DFT results

Task: estimate the r2SCAN+rVV10 result for Al$_3$P$_2$As (P3m1).
Answer: lowest optical phonon at the zone centre (negative if imaginary) 82.46 cm⁻¹

Q: What does PET-OMAD-S (machine-learned potential) give for Ga$_2$NAs (P$\bar{4}$m2)?
A: The lowest optical phonon at the zone centre (negative if imaginary) is 109.1 cm⁻¹.

Task: estimate the MACE-MPA-0 (machine-learned potential) result for ordered Mg$_{0.5}$Cd$_{0.25}$Zn$_{0.25}$O (P3m1) (+6.75% shear strain between [1-100] and [0001]).
Answer: lowest optical phonon at the zone centre (negative if imaginary) 50.46 cm⁻¹

Q: What does PET-OMat-S (machine-learned potential) give for VHf$_2$NbO$_8$ (Cmm2)?
A: The lowest optical phonon at the zone centre (negative if imaginary) is 65.08 cm⁻¹.

Q: What does PET-MAD-S 1.6 (machine-learned potential) give for GaVO4 (Pmc21)?
A: The lowest optical phonon at the zone centre (negative if imaginary) is -289.2 cm⁻¹.

Task: estimate the PBE+D3(BJ) result for NiSbTe$_4$ (P2/m).
Answer: lowest optical phonon at the zone centre (negative if imaginary) 67.37 cm⁻¹

Q: What does GGA-PBE give for ordered Ga$_{0.5}$Al$_{0.5}$Bi (P3m1) (-2.4% uniaxial strain along [0001])?
A: The lowest optical phonon at the zone centre (negative if imaginary) is 25.01 cm⁻¹.

Q: What does Tersoff (force field) give for ordered Ge$_{0.75}$Si$_{0.25}$ (P$\bar{3}$m1) (-0.8% uniaxial strain along [0001])?
A: The lowest optical phonon at the zone centre (negative if imaginary) is 77.54 cm⁻¹.

Task: estimate the MACE-MPA-0 (machine-learned potential) result for RuCoNi$_2$ (R3m).
Answer: lowest optical phonon at the zone centre (negative if imaginary) 90.15 cm⁻¹

Task: estimate the GGA-PBEsol result for ordered Hg$_{0.25}$Zn$_{0.75}$S (Pm) (at 6 GPa).
Answer: lowest optical phonon at the zone centre (negative if imaginary) 18.12 cm⁻¹

Q: What does GFN1-xTB (tight binding) give for wurtzite BP (P63mc) (at 5 GPa)?
A: The lowest optical phonon at the zone centre (negative if imaginary) is 188.9 cm⁻¹.

Task: estimate the MACE-MPA-0 (machine-learned potential) result for rhombohedral perovskite BiAlO$_3$.
Answer: lowest optical phonon at the zone centre (negative if imaginary) 72.61 cm⁻¹

Q: What does PBE+D3(BJ) give for RuBiO$_3$ (R$\bar{3}$)?
A: The lowest optical phonon at the zone centre (negative if imaginary) is -100.6 cm⁻¹.

Q: What does GGA-PBEsol give for ordered Mg$_{0.5}$Hg$_{0.5}$Se (R3m)?
A: The lowest optical phonon at the zone centre (negative if imaginary) is 31.51 cm⁻¹.

Task: estimate the GFN1-xTB (tight binding) result for MoPtS$_4$ (C2/m) (remark: doubtful: it relaxed to a cell whose proportions differ from the given one's by over 8%).
Answer: lowest optical phonon at the zone centre (negative if imaginary) -192.2 cm⁻¹

Task: estimate the GGA-PBEsol result for ordered Mg$_{0.25}$Cd$_{0.25}$Zn$_{0.5}$Se (Cm).
Answer: lowest optical phonon at the zone centre (negative if imaginary) 38.36 cm⁻¹